DFT results

1. LaF3(0001), reaction La* + 3 F* + 2 CH4(g) → La vacancy + LaF(CH3)2(g) + 2 HF(g) at a top La atom (originally bonded to 9 F), 1.33 nm² cell: r²SCAN+rVV10 (remark: this method missed its lab check on which materials etch) overall energy of reaction per atom etched 12.04 eV
2. a-Al2O3 with 7.2 F/nm², reaction Al* + 3 F* + 3 SiCl4(g) → Al vacancy + AlCl3(g) + 3 SiFCl3(g) at a top Al atom (originally bonded to 2 O and 2 F), 1.11 nm² surface cell: r²SCAN+rVV10 (remark: this method missed its lab check on which materials etch; one patch of a glass that a learned potential made; the surface is metastable, as it has a lower form) overall energy of reaction per atom etched 2.36 eV
3. a-HfO2 with 6.7 F/nm², reaction Hf* + 4 F* + 3 CH4(g) → Hf vacancy + HfF(CH3)3(g) + 3 HF(g) at a top Hf atom (originally bonded to 5 F and 1 O), 1.19 nm² surface cell: ωB97M-V//r²SCAN+rVV10 (remark: r2SCAN+rVV10 missed its lab check on which materials etch; one patch of a glass that a learned potential made; the surface is metastable, as it has a lower form) overall energy of reaction per atom etched 11.51 eV
4. crystalline ZnCl2 (space group Pna21), etch reaction ZnCl2(s) + PMe3(g) → ZnCl2(PMe3)(g): HSE06-D3(BJ)//r²SCAN+rVV10 (remark: only r2SCAN+rVV10 has a lab check's verdict) overall energy of reaction per atom etched 0.48 eV
5. crystalline MgCl2 (space group R-3m), etch reaction MgCl2(s) + HCOOH(g) → MgCl(HCOO)(g) + HCl(g): rev-vdW-DF2//r²SCAN+rVV10 (remark: only r2SCAN+rVV10 has a lab check's verdict) overall energy of reaction per atom etched 2.19 eV
6. (010)-oriented YF3 surface, reaction Y* + 3 F* + Al(CH3)3(g) → Y vacancy + YF2(CH3)(g) + AlF(CH3)2(g) at a top Y atom (originally bonded to 8 F), 1.66 nm² surface cell: rev-vdW-DF2//r²SCAN+rVV10 (remark: r2SCAN+rVV10 missed its lab check on which materials etch) overall energy of reaction per atom etched 6.17 eV
7. ZrF4(100) in the β phase, reaction Zr* + 4 F* + CO(g) → Zr vacancy + ZrF4(CO)(g) at a top Zr atom (originally bonded to 6 F), 1.54 nm² surface cell: ωB97M-V//r²SCAN+rVV10 (remark: not checked against measurements) overall energy of reaction per atom etched 3.19 eV
8. (100)-oriented HfF4 surface, reaction Hf* + 4 F* + 2 Hacnac(g) → Hf vacancy + HfF2(acnac)2(g) + 2 HF(g) (acnac = 4-iminopent-2-en-2-olate) at a top Hf atom (originally bonded to 6 F), 1.52 nm² surface cell: HSE06-D3(BJ)//r²SCAN+rVV10 (remark: r2SCAN+rVV10 missed its lab check on which materials etch) overall energy of reaction per atom etched 2.97 eV
9. GaF3(01-12) at its fivefold site, reaction Ga* + 3 F* + PMe3(g) → Ga vacancy + GaF3(PMe3)(g) at a top Ga atom (originally bonded to 5 F), 2.01 nm² cell: rev-vdW-DF2//r²SCAN+rVV10 (remark: not checked against measurements) overall energy of reaction per atom etched 2.09 eV
10. (001)-oriented SnF4 surface, reaction Sn* + 4 F* + Al(CH3)3(g) → Sn vacancy + SnF3(CH3)(g) + AlF(CH3)2(g) at a top Sn atom (originally bonded to 6 F), 1.65 nm² surface cell: HSE06-D3(BJ)//r²SCAN+rVV10 (remark: r2SCAN+rVV10 missed its lab check on which materials etch) overall energy of reaction per atom etched 2.16 eV
11. bixbyite-structure In2O3(111) fluorinated to 3.4 F per nm², reaction In* + 3 F* + SiI4(g) → In vacancy + InF2I(g) + SiFI3(g) at a top In atom (originally bonded to 3 O and 3 F), 1.78 nm² surface cell: r²SCAN+rVV10 (remark: this method missed its lab check on which materials etch) overall energy of reaction per atom etched 5.02 eV
12. bare (10-10) face of hexagonal wurtzite ZnO, reaction Zn* + 2 HCl(g) + 2 PEt3(g) → Zn vacancy holding 2 H + ZnCl2(PEt3)2(g) at a top Zn atom (originally bonded to 3 O), 1.34 nm² surface cell: HSE06-D3(BJ)//r²SCAN+rVV10 (remark: not checked against measurements) overall energy of reaction per atom etched -3.61 eV
13. InF3(01-12), reaction In* + 3 F* + 3 CH3OH(g) → In vacancy + In(OCH3)3(g) + 3 HF(g) at a top In atom (originally bonded to 6 F), 1.17 nm² cell: rev-vdW-DF2//r²SCAN+rVV10 (remark: r2SCAN+rVV10 missed its lab check on which materials etch) overall energy of reaction per atom etched 5.23 eV
14. amorphous AlOF (a-AlOF), reaction Al* + 3 F* + 3 SiH4(g) → Al vacancy + AlH3(g) + 3 SiH3F(g) at a top Al atom (originally bonded to 4 F and 2 O), restructured surface, 1.39 nm² supercell: HSE06-D3(BJ)//r²SCAN+rVV10 (remark: r2SCAN+rVV10 missed its lab check on which materials etch; one site of one small amorphous model) overall energy of reaction per atom etched 7.09 eV
15. crystalline AlF3 (space group R-3c), etch reaction AlF3(s) + THF(g) → AlF3(THF)(g): rev-vdW-DF2//r²SCAN+rVV10 (remark: only r2SCAN+rVV10 has a lab check's verdict) overall energy of reaction per atom etched 1.23 eV
16. bulk Co (space group P63/mmc), etch reaction Co(s) + 2 PF3(g) → Co(PF3)2(g): rev-vdW-DF2//r²SCAN+rVV10 (remark: only r2SCAN+rVV10 has a lab check's verdict) overall energy of reaction per atom etched 2.12 eV
17. crystalline Ga2O3 (space group C2/m), etch reaction 1/2 Ga2O3(s) + 3 CH3OH(g) → Ga(OCH3)3(g) + 1.5 H2O(g): r²SCAN+rVV10 overall energy of reaction per atom etched 2.02 eV
18. amorphous HfOF2 (a-HfOF2), reaction Hf* + 4 F* + 4 Al(CH3)3(g) → Hf vacancy + Hf(CH3)4(g) + 4 AlF(CH3)2(g) at a top Hf atom (originally bonded to 6 F), 1.39 nm² surface cell: r²SCAN+rVV10 (remark: this method missed its lab check on which materials etch; one site of one small amorphous model) overall energy of reaction per atom etched 4.12 eV
19. bulk ScF3 (space group Pm-3m), etch reaction ScF3(s) + 2 pyridine(g) → ScF3(py)2(g) (py = pyridine): HSE06-D3(BJ)//r²SCAN+rVV10 (remark: only r2SCAN+rVV10 has a lab check's verdict) overall energy of reaction per atom etched 1.08 eV
20. fluorinated monoclinic ZrO2(-111), with 18.0 F per nm², reaction Zr* + 4 F* + 4 HCOOH(g) → Zr vacancy + Zr(HCOO)4(g) + 4 HF(g) at a top Zr atom (originally bonded to already come out onto the surface, 6.4 Å from its site, and has 6 F), in a rebuilt form of the surface, 1.33 nm² cell: HSE06-D3(BJ)//r²SCAN+rVV10 (remark: r2SCAN+rVV10 missed its lab check on which materials etch; the surface has many rebuilt forms, and lower ones may exist; the surface is metastable, as it has a lower form) overall energy of reaction per atom etched 3.35 eV
21. crystalline SnO2 (space group P42/mnm), etch reaction SnO2(s) + 4 Hhfac(g) → Sn(hfac)4(g) + 2 H2O(g): HSE06-D3(BJ)//r²SCAN+rVV10 (remark: only r2SCAN+rVV10 has a lab check's verdict) overall energy of reaction per atom etched 0.94 eV
22. crystalline NiCl2 (space group R-3m), etch reaction NiCl2(s) + CH3SH(g) → NiCl(SCH3)(g) + HCl(g): rev-vdW-DF2//r²SCAN+rVV10 (remark: only r2SCAN+rVV10 has a lab check's verdict) overall energy of reaction per atom etched 2.23 eV
23. crystalline CaF2 (space group Fm-3m), etch reaction CaF2(s) + 2 HCl(g) → CaCl2(g) + 2 HF(g): rev-vdW-DF2//r²SCAN+rVV10 (remark: only r2SCAN+rVV10 has a lab check's verdict) overall energy of reaction per atom etched 3.87 eV
24. HfF4(100) with one added HfF4 unit, reaction Hf* + 4 F* + 4 Hhfac(g) → Hf(hfac)4(g) + 4 HF(g) at the added Hf atom (originally bonded to 6 F), 1.52 nm² cell: rev-vdW-DF2//r²SCAN+rVV10 (remark: r2SCAN+rVV10 missed its lab check on which materials etch) overall energy of reaction per atom etched 1.09 eV